Simulation summary

* C on Si's site with added H near the interface of nitrided SiO2 on 4H-SiC(11-20), 6.8 Å on the 4H-SiC side of interface 1: TASK (remark: one site in one model; the passivant doesn't stay bonded at the defect; the same calculation in HSE06 missed its lab check) transition level above valence band of 4H-SiC (+1/0) 1.25 eV, transition level above valence band of 4H-SiC (0/-1) 2.37 eV